Computed values

| formula | space group | case | functional | remark | result |
|---|---|---|---|---|---|
| amorphous In-Zn mixed oxide with a molar In-to-Zn ratio of 1:5 | - | O atom (bonded to 1 In and 3 Zn at 1.96 to 2.20 Å), pristine structure from quench run 2 | r2SCAN with semicore states | such values missed their lab check; a learned potential made the glass | quadrupole coupling C_Q of ¹⁷O -1.95 MHz |
| AlCl3 on the pristine trigonal α-quartz SiO2 (0001) surface closed by siloxane bridges | - | molecular adsorption, coverage 0.70 nm⁻² | ωB97M-V//r2SCAN+rVV10 | not checked against measurements | adsorption energy (against half a free Al2Cl6 molecule) -0.11 eV |
| In2O3 in the amorphous phase | - | O atom (bonded to 4 In; 2.84 Å from the defect) at interstitial H (charge -1; as H on metal; nearest metals In at 1.8 Å, In at 2.0 Å, In at 3.1 Å, In at 3.4 Å and In at 3.4 Å) | DFT-r2SCAN | such values missed their lab check; a learned potential made the glass; usually not the lowest form at this charge; includes a lasting rearrangement of the glass | quadrupole coupling C_Q of ¹⁷O -0.81 MHz; field-gradient asymmetry η 0.40 |
| bare w-ZnO(10-10) | - | adsorbed product of the step MoO2Cl* → MoO2* + Cl* (earlier: MoO2Cl2 dissociates at its bond to Cl), adsorption density 0.75 nm⁻² | r2SCAN on r2SCAN+rVV10 geometries | the product may have lower forms | shift of the vacuum level by the adsorbate (relative to the adsorbate-free surface) 0.84 eV |
| NO on clean InP(110) | - | molecular adsorption, coverage 0.68 nm⁻² | HSE06-D3//r2SCAN+rVV10 | the same calculation in r2SCAN+rVV10 missed its lab check; a bond of the surface opens | adsorption energy (negative if bound) -0.14 eV |
| reaction Rh(acac)(CO)2* + H* → Rh(CO)2* + Hacac* on Rh(211) | - | Hacac: acetylacetone (enol), acac: acetylacetonate | harmonic transition-state theory on optB88-vdW//rev-vdW-DF2 | the same calculation in rev-vdW-DF2 missed its lab check on barriers | log10 of the forward rate constant in s⁻¹ (200 °C, per site at unit coverages) 4.5; log10 of the forward rate constant in s⁻¹ (300 °C, per site at unit coverages) 6.0; log10 of the forward rate constant in s⁻¹ (400 °C, per site at unit coverages) 7.1; log10 of the backward rate constant in s⁻¹ (300 °C, per site at unit coverages) 8.3 |
| interstitial O in amorphous In-Ga-Zn oxide (In:Ga:Zn = 1:1:2) | - | at a site where it rests at charge 0 as a peroxide ion, with O bonded to Ga at 1.94 Å, Zn at 1.98 Å, Zn at 2.24 Å, and O bonded to Zn at 2.09 Å, Zn at 2.22 Å | HISS | a learned potential made the glass; not checked against measurements, and a related check on crystals missed; a single hole may be bound too weakly; one site in one model | transition level below conduction band (0/-1) 0.94 eV; transition level below conduction band (-1/-2) 2.13 eV; transition level above valence band (0/-1) 2.43 eV; transition level above valence band (-1/-2) 1.24 eV |
| (0001) surface of cobalt covered by one quarter of a monolayer of iodine | - | - | r2SCAN+rVV10 | the added element's arrangement is assumed | work function 4.5 eV |
| reaction CHCHC* → C2H2* + C* on Si-terminated hexagonal MoSi2(10-11) | - | - | harmonic transition-state theory on rev-vdW-DF2 | this method missed its lab check on barriers; the saddle has no imaginary mode on a rigid slab; the barrier may be too low, as DFT didn't follow the whole path | log10 of the forward rate constant in s⁻¹ (200 °C) -4.5; log10 of the forward rate constant in s⁻¹ (300 °C) -1.3; log10 of the forward rate constant in s⁻¹ (400 °C) 0.9; log10 of the backward rate constant in s⁻¹ (300 °C, per site at unit coverages) 0.1 |
| polar tetragonal (P4mm) KNbO3(001) slab between the (001) faces of two short-circuited aluminum electrodes | - | 17 cation planes thick, ending in NbO2, fcc Al strained to fit the film, abrupt single-domain model, planes counted from the interface that the polarization points away from | r2SCAN+rVV10 | not checked against measurements | mean cation Bader charge in cation plane 13 2.84 e; mean cation Bader charge in cation plane 14 0.83 e; mean cation Bader charge in cation plane 15 2.81 e; mean cation Bader charge in cation plane 16 0.83 e; mean cation Bader charge in cation plane 17 2.09 e |
| gas-phase reaction Mg(CF3)Cl → MgCl + CF3 | - | - | ωB97M(2)//PBE0-D3(BJ) | not checked against measurements | bond dissociation enthalpy at 298 K 261.6 kJ/mol |
| wurtzite gallium mononitride | - | Ti_Ga center, charge state +1, free-carrier scattering neglected, defect concentration 1 × 10²⁰ cm⁻³ | HSE06 (partly with r2SCAN force constants) + T-matrix and Boltzmann transport | the same calculation in r2SCAN missed its lab check on dopants that give free carriers; the defect's scattering is probably a little low; from a small supercell, whose images affect the defect strongly | mean phonon-defect scattering rate (1 THz) 0.026 ns⁻¹; mean phonon-defect scattering rate (1.5 THz) 0.13 ns⁻¹; mean phonon-defect scattering rate (2 THz) 0.40 ns⁻¹; mean phonon-defect scattering rate (3 THz) 1.7 ns⁻¹; mean phonon-defect scattering rate (4 THz) 4.3 ns⁻¹; mean phonon-defect scattering rate (6 THz) 24 ns⁻¹ |
| adsorbed Cl atom on Ni(111) | - | - | detailed balance with unit sticking on optB88-vdW//rev-vdW-DF2 | the same calculation in rev-vdW-DF2 missed its lab check on binding energies | log10 of the desorption rate constant in s⁻¹ (200 °C) -23.4; log10 of the desorption rate constant in s⁻¹ (300 °C) -16.8; log10 of the desorption rate constant in s⁻¹ (400 °C) -12.2 |
| amorphous InGaZnO4 | - | Zn atom (bonded to 4 O; 3.21 Å from the defect) at interstitial H (charge -1; as a hydroxyl; nearest metals Zn at 2.4 Å, Ga at 2.6 Å, In at 2.6 Å, In at 2.9 Å and Zn at 3.2 Å) | HSE06 on r2SCAN geometries | such values missed their lab check; a learned potential made the glass; it may ionize in a larger cell; metals trap two of the electrons, and in HSE06 such forms are almost never as stable as charge +1; includes a lasting rearrangement of the glass | quadrupole coupling C_Q of ⁶⁷Zn 15.0 MHz |
| diamond cubic elemental silicon | Fd-3m, No. 227 | Au_Si-O_i associate, charge 0, spin 1/2, about Cs symmetry, nucleus: Si with 3 Si at 2.33 to 2.40 Å and 1 Au at 2.37 Å, 4.11 Å from the atom with the most spin | PBEsol on HSE06 geometries | - | net spin on the atom (in its Voronoi cell) 0.018 electrons |
| amorphous multicomponent oxide with In, Ga and Zn cations in a mole ratio of 5:1:3 | - | O atom (bonded to 2 In, 1 Ga and 1 Zn; 3.09 Å from the defect) at an O vacancy (charge 0; the missing O was bonded to 3 In and 1 Ga; nearest metals In at 2.0 Å, In at 2.1 Å, In at 2.3 Å, Ga at 2.6 Å and In at 3.5 Å) | HSE06 on r2SCAN geometries | such values missed their lab check; a learned potential made the glass; it may ionize in a larger cell | quadrupole coupling C_Q of ¹⁷O 2.16 MHz |